Computed values

compound  space group  case  functional  remark  defect formation enthalpy ΔHf [eV]
ZrHfSe3Te  C2/m, No. 12  neutral Zr on the Hf site, 36 atoms per supercell, pure elements as reference  r²SCAN+D3(BJ)  -  -0.13
CrTiCN  P-1  neutral Cr vacancy (next to 4 C and 2 N), 32-atom cell, from the pure elements  HSE06  doubtful: it includes the strain energy of another functional's geometry  4.73
RhLaSiN  P4/nmm, No. 129  neutral Si on the Rh site, 32 atoms per supercell, pure elements as reference  MACE-MPA-0 (machine-learned potential)  -  1.96
SnRhLu  P31m, No. 157  neutral Lu on the Rh site (next to 6 Lu and 3 Sn), 27 atoms per supercell, pure elements as reference  r²SCAN+SOC  doubtful: it includes the strain energy of another functional's geometry  2.69
Ni5Co4Fe4  I4/m, No. 87  neutral Co vacancy, 26 atoms per supercell, pure elements as reference  HSE06  doubtful: it includes the strain energy of another functional's geometry  1.53
SrHfCu4Al2  P-6m2  neutral Sr vacancy, 32-atom cell, from the pure elements  r²SCAN  -  2.84
GaSnNaF6  P312, No. 149  neutral F vacancy, 27 atoms per supercell, pure elements as reference  r²SCAN  -  5.48
Al4GaSc3N8  Cm, No. 8  neutral Sc interstitial, 32 atoms per supercell, pure elements as reference  PBEsol  -  4.53
YNb2Pd9  P4/mmm  neutral Pd vacancy (site 2 of 4), 24-atom cell, from the pure elements  r²SCAN  -  1.97
Sn2In3IrLa3  P31m, No. 157  neutral La vacancy, 27 atoms per supercell, pure elements as reference  N12  doubtful: it includes the strain energy of another functional's geometry  3.78
Hf4BN2  Cmcm, No. 63  neutral Hf vacancy (next to 2 B and 3 N), 42 atoms per supercell, pure elements as reference  HSE06  doubtful: it includes the strain energy of another functional's geometry  3.83
NbTa2TiC4  P4/mmm, No. 123  neutral Nb on the Ti site, 32 atoms per supercell, pure elements as reference  MACE-MPA-0 (machine-learned potential)  -  0.89